orthorhombic Zr2SrBaO6 (Pmm2, no. 25) by DFT-PBEsol → wavenumber of the lowest-lying optical phonon at the Brillouin zone centre (negative if imaginary) 47.43 1/cm, orientationally averaged electronic relative permittivity εr,∞ 4.768, n_avg (long-wavelength limit, mean over directions) 2.184
cubic NiFeTaTi (F-43m, no. 216) by DFT-r2SCAN (remark: doubtful) → mass density 10.24 g/cm^3, average nearest-neighbor distance ⟨dNN⟩ 2.625 Å, lattice parameter along the a axis 6.062 Å, average distance from the Ni site to its 8 nearest neighbors 2.625 Å